Computed values

With DFT-LDA, we obtain for a S_As center (site 3 of 3) in trigonal In8P4As3Sb (P3m1, No. 156) (1 of 9 replaced) (remark: doubtful: it includes the strain energy of another functional's geometry) a substitution energy of -0.18 eV.